Calculated properties

formula & space group & system & theory & remark & result \\
\hline
MgIn$_{4}$Ga$_{4}$ & I4/mmm, tetragonal & - & DFT (LDA) & doubtful & D(E) averaged from about 0.2 eV below to about 0.2 eV above E$_{F}$ 0.372 states/eV per atom \\
Pd$_{4}$CuSn(010) surface & C2/m, monoclinic & 8.6 Å thick film & SOGGA & - & D(E) averaged from about 0.2 eV below to about 0.2 eV above E$_{F}$ 0.466 states/eV per atom \\
Cu5Ge & Cmmm & - & DFT-PBEsol & - & D(E) averaged from about 0.2 eV below to about 0.2 eV above E$_{F}$ 0.303 states/eV per atom; arithmetic mean of the Voigt and Reuss shear moduli 51.28 GPa; E$_{Hill}$ 138.7 GPa; polycrystalline Poisson's ratio ν (Hill average) 0.352; polycrystalline longitudinal sound velocity 4.972 km/s; polycrystalline transverse sound velocity 2.376 km/s \\
Sc$_{3}$Ru$_{3}$BP$_{2}$(10-10) surface & P-62m, hexagonal & 5.6 Å thick film & r²SCAN+SOC & - & D(E) averaged from about 0.2 eV below to about 0.2 eV above E$_{F}$ 0.603 states/eV per atom \\
Hf4MnFe3 & P4/mmm & (110) surface, 11.0 Å film & BEEF-vdW & - & D(E) averaged from about 0.2 eV below to about 0.2 eV above E$_{F}$ 0.774 states/eV per atom; spin polarisation near the Fermi level -41.22 %; largest atomic spin magnetic moment 2.798 μ_B \\
WV$_{3}$Se$_{8}$ & Cm, monoclinic & 2D sheet, number of layers: 1 & DFT (LDA) & - & D(E) averaged from about 0.2 eV below to about 0.2 eV above E$_{F}$ 0.681 states/eV per atom; spin polarisation near the Fermi level 3.05 %; largest atomic spin magnetic moment 0.508 μ_B \\
CaMgAgGa(110) surface & F-43m, cubic & 12.2 Å thick film & DFT-PBEsol & - & D(E) averaged from about 0.2 eV below to about 0.2 eV above E$_{F}$ 0.481 states/eV per atom \\
La3Cu4P4O2 & I4/mmm & (101) surface, 7.9 Å film & r²SCAN+rVV10 & - & D(E) averaged from about 0.2 eV below to about 0.2 eV above E$_{F}$ 0.242 states/eV per atom \\
Mg$_{3}$Pd$_{4}$Al$_{2}$ & P-3m1, trigonal & - & r²SCAN+rVV10 & - & D(E) averaged from about 0.2 eV below to about 0.2 eV above E$_{F}$ 0.351 states/eV per atom \\
Pd$_{2}$Au$_{2}$AgCu$_{2}$ & C2/m, monoclinic & - & DFT (r2SCAN) & - & D(E) averaged from about 0.2 eV below to about 0.2 eV above E$_{F}$ 0.278 states/eV per atom \\
Zr2TiNb2N5 & I4mm & (110) surface, 6.6 Å film & hybrid DFT (HSE06) & doubtful: the cell's symmetry or starting geometry may have kept it from a lower structure & D(E) averaged from about 0.2 eV below to about 0.2 eV above E$_{F}$ 0.235 states/eV per atom \\
Ni$_{2}$AlP(001) surface & P2$_{1}$/c, monoclinic & 7.8 Å thick film & hybrid DFT (HSE06) & - & D(E) averaged from about 0.2 eV below to about 0.2 eV above E$_{F}$ 0.420 states/eV per atom \\
Nb$_{3}$Mo$_{2}$Ru(010) surface & Cmmm, orthorhombic & 6.7 Å thick film & r²SCAN+SOC & - & D(E) averaged from about 0.2 eV below to about 0.2 eV above E$_{F}$ 0.948 states/eV per atom \\
CrMoAs$_{2}$(010) surface & Pmc2$_{1}$, orthorhombic & 6.2 Å thick film & DFT (LDA) & - & D(E) averaged from about 0.2 eV below to about 0.2 eV above E$_{F}$ 0.836 states/eV per atom \\
TaMo$_{7}$ & R-3m, rhombohedral & - & HSE12s & - & D(E) averaged from about 0.2 eV below to about 0.2 eV above E$_{F}$ 0.396 states/eV per atom \\
CaNiCN & - & (100)-oriented film, ~9 Å thick, indexed on the ordered crystal's axes, outermost Ca replaced by Sr & MS-B86bl & - & D(E) averaged from about 0.2 eV below to about 0.2 eV above E$_{F}$ 0.454 states/eV per atom \\
Ti$_{5}$NbCo$_{4}$(110) surface & P4/mmm, tetragonal & 6.3 Å thick film & DFT-PBEsol & - & D(E) averaged from about 0.2 eV below to about 0.2 eV above E$_{F}$ 0.889 states/eV per atom; spin polarisation near the Fermi level -3.37 %; largest atomic spin magnetic moment 0.248 μ_B \\
Mn2As & - & (110) film, about 8 Å thick, with Cu for the outermost Mn & DFT-PBEsol & doubtful & D(E) averaged from about 0.2 eV below to about 0.2 eV above E$_{F}$ 0.403 states/eV per atom; spin polarisation near the Fermi level -10.05 %; largest atomic spin magnetic moment 3.043 μ_B \\
Mn$_{2}$RuSn(110) surface & F-43m, cubic & 4.3 Å thick film & DFT-PBEsol & - & D(E) averaged from about 0.2 eV below to about 0.2 eV above E$_{F}$ 0.956 states/eV per atom; spin polarisation near the Fermi level 2.50 %; largest atomic spin magnetic moment 3.609 μ_B \\
CaZr5N6 & - & (010) film, about 15 Å thick ({110} on the underlying cubic axes), with O for the outermost N & hybrid DFT (HSE06) & - & D(E) averaged from about 0.2 eV below to about 0.2 eV above E$_{F}$ 0.348 states/eV per atom \\
LuAu$_{4}$(101) surface & I4/m, tetragonal & 10.5 Å thick film & WC & - & D(E) averaged from about 0.2 eV below to about 0.2 eV above E$_{F}$ 0.378 states/eV per atom \\
YbIn3 & Pm-3m & (111) surface, 7.9 Å film & DFT (r2SCAN) & doubtful & D(E) averaged from about 0.2 eV below to about 0.2 eV above E$_{F}$ 1.161 states/eV per atom \\
WPd$_{12}$(001) surface & Im-3, cubic & 11.0 Å thick film & BLYP & - & D(E) averaged from about 0.2 eV below to about 0.2 eV above E$_{F}$ 1.043 states/eV per atom \\
Ti2NbVO8 & Imm2 & (100) surface, 9.8 Å film & MS-B86bl & - & D(E) averaged from about 0.2 eV below to about 0.2 eV above E$_{F}$ 0.175 states/eV per atom; spin polarisation near the Fermi level 95.46 %; largest atomic spin magnetic moment 2.203 μ_B \\